Computed values

Formula  Space group  System  Theory  Remark  Result
Pd3Si  Pm-3m, No. 221  -  PBEsol+DMFT  -  max. long-lived d moment (PM state) 0.017 Bohr magnetons; max. instantaneous d moment 0.723 Bohr magnetons; quasiparticle mass enhancement 1/Z 1.056
TiY2LaO  P4/mmm, No. 123  -  PBEsol+DMFT  -  max. long-lived d moment (PM state) 0.746 Bohr magnetons; max. instantaneous d moment 1.803 Bohr magnetons; quasiparticle mass enhancement 1/Z 1.360
AgPd  Fddd, No. 70  -  PBEsol+DMFT  -  max. long-lived d moment (PM state) 0.014 Bohr magnetons; max. instantaneous d moment 0.576 Bohr magnetons; quasiparticle mass enhancement 1/Z 1.030
VAlGaInAs4  Pm, No. 6  +2.4% uniaxial strain along [100], other dimensions held  PBEsol+DMFT  -  max. long-lived d moment (PM state) 2.233 Bohr magnetons; max. instantaneous d moment 2.590 Bohr magnetons
Mn4Fe  I4/m, No. 87  at 4 GPa  PBEsol+DMFT  -  max. long-lived d moment (PM state) 0.627 Bohr magnetons; max. instantaneous d moment 2.122 Bohr magnetons; quasiparticle mass enhancement 1/Z 1.786
CrSiTe3  R-3  +1.6% uniaxial strain along [1-100]  PBEsol+DMFT  -  max. long-lived d moment (PM state) 3.463 Bohr magnetons; max. instantaneous d moment 3.656 Bohr magnetons
La2Ru3Fe  R-3m  -  PBEsol+DMFT  -  max. long-lived d moment (PM state) 2.206 Bohr magnetons; max. instantaneous d moment 2.578 Bohr magnetons
RhInF6  R-3, No. 148  -  PBEsol+DMFT  -  max. long-lived d moment (PM state) 0.025 Bohr magnetons; max. instantaneous d moment 0.779 Bohr magnetons
ZrTiO4Br4  C2  -  PBEsol+DMFT  -  max. long-lived d moment (PM state) 0.000 Bohr magnetons; max. instantaneous d moment 1.265 Bohr magnetons
AlCo2Ge  P4/mmm, No. 123  -  PBEsol+DMFT  -  max. long-lived d moment (PM state) 0.327 Bohr magnetons; max. instantaneous d moment 1.345 Bohr magnetons; quasiparticle mass enhancement 1/Z 1.631
RbVCl3  P63/mmc  on the lattice of CsVCl3  PBEsol+DMFT  -  max. long-lived d moment (PM state) 2.951 Bohr magnetons; max. instantaneous d moment 3.026 Bohr magnetons
C49-TiSi2  -  +1% biaxial strain in the (100) plane  PBEsol+DMFT  -  max. long-lived d moment (PM state) 0.025 Bohr magnetons; max. instantaneous d moment 1.633 Bohr magnetons; quasiparticle mass enhancement 1/Z 1.105
SnAu4Pd  C2/m, No. 12  -  PBEsol+DMFT  -  max. long-lived d moment (PM state) 0.013 Bohr magnetons; max. instantaneous d moment 0.630 Bohr magnetons; quasiparticle mass enhancement 1/Z 1.007
ilmenite-type LiNbO3  R-3  -1% biaxial strain in the (11-20) plane  PBEsol+DMFT  -  max. long-lived d moment (PM state) 0.000 Bohr magnetons; max. instantaneous d moment 1.366 Bohr magnetons
InIrMn2  F-43m, No. 216  -  PBEsol+DMFT  not the ground state  max. long-lived d moment (PM state) 3.815 Bohr magnetons; max. instantaneous d moment 3.936 Bohr magnetons
CsCl-type PdMn  -  -  PBEsol+DMFT  not the ground state  max. long-lived d moment (PM state) 3.977 Bohr magnetons; max. instantaneous d moment 4.052 Bohr magnetons